Calculated properties

[PBEsol] Cd2Zn3S3Se2 [R-3m, No. 166]: density of states within about 0.2 eV of the Fermi level = 0.216 states/eV per atom
[PET-MAD-S 1.6 (machine-learned potential)] Sc7Ge2Te2 [Imm2, No. 44], uniaxial strain ε = +0.75% along [001]: energy relative to the unstrained cell = 0.337 meV/atom, uniaxial stress, positive in tension = 0.641 GPa
[PET-OMat-S (machine-learned potential)] TiCoB2 [P21/c, No. 14]: shear modulus (Hill average) = 144.0 GPa, Young's modulus (Hill average) = 353.5 GPa, Poisson's ratio (Hill average) = 0.227, longitudinal speed of sound in a polycrystal = 8.383 km/s, transverse speed of sound in a polycrystal = 4.979 km/s, elastic Debye temperature = 784.0 K
[HLE16] CdFeC2O6 [R-3, No. 148], ferromagnetic: net magnetic moment = 0.4 μB/atom
[r2SCAN+SOC] MgZn3Se4 [P-43m, No. 215]: hole mass (harmonic mean over directions) = 0.324 m_e
[HSE06] Zr3Ru [Pm-3n, No. 223]: density of states within about 0.2 eV of the Fermi level = 0.995 states/eV per atom
[r2SCAN] Pt3Cu5 [Cmmm, No. 65]: volume = 13 Å³/atom
[vdW-DF] N3Cl [Cmc21]: theoretical smallest direct gap = 1.892 eV